amorphous Ga-Zn oxide (Ga:Zn = 2:1), O atom (neighbours Ga at 1.86 Å (which has 4 O), Ga at 1.87 Å (4 O), Ga at 1.88 Å (4 O); 3.59 Å from the defect) at an O vacancy holding one H (charge +1; as H on metal; the missing O was bonded to 2 Ga and 1 Zn; nearest metals Zn at 1.7 Å, Ga at 1.8 Å, Ga at 3.1 Å, Ga at 3.3 Å and Ga at 3.3 Å) / r2SCAN (remark: not checked against measurements; a learned potential made the glass; without the cell's charged background, about 0.2 eV higher per unit of positive charge; with the core hole its sign may differ) / initial-state contribution to the O 1s binding energy shift from the average over O atoms in the defect-free film: 0.79 eV / initial-state O 1s core-level binding energy shift relative to the same atom in the defect-free structure: -0.41 eV
CH2CH2OH adsorbed on a Ru(0001) slab already carrying 1.9 chd per nm², 1.59 nm² cell, chd: 1,3-cyclohexadiene / rev-vdW-DF2 / shortest C–Ru bond length between adsorbate and surface: 2.17 Å / shortest H–Ru bond length between adsorbate and surface: 1.97 Å / shortest O–Ru bond length between adsorbate and surface: 2.27 Å / largest C-H bond length inside the adsorbate: 1.16 Å / d(C–C) in the adsorbate: 1.52 Å / d(C–O) in the adsorbate: 1.46 Å
Ni3Si (trinickel silicide) (space group Pm-3m), rhenium incorporated on the silicon sublattice (Re_Si), rich limits from the elemental reference phases or the onset of spontaneous vacancy formation, neglecting secondary compound phases / RPBE on r²SCAN geometries (remark: not checked against measurements) / Re impurity formation energy in the Ni-rich limit, referenced to bulk Re: 0.50 eV / Re impurity formation energy in the Si-rich limit, referenced to bulk Re: 2.20 eV
Q³ α-cristobalite SiO2(101) surface (4.9 SiOH nm⁻²), band of the O-H stretch of hydrogen-bonded OH bonded to Hf and Si (one mode per cell) at the reacting site before the step O-HfCl3* + H2O2 → O-HfCl2(OOH)* + HCl (earlier: HfCl4 binds at O-H and loses Cl as HCl), 1.6 nm² supercell / rev-vdW-DF2 (remark: such values missed their lab check in r2SCAN+rVV10) / harmonic frequency ω: 3392 cm^-1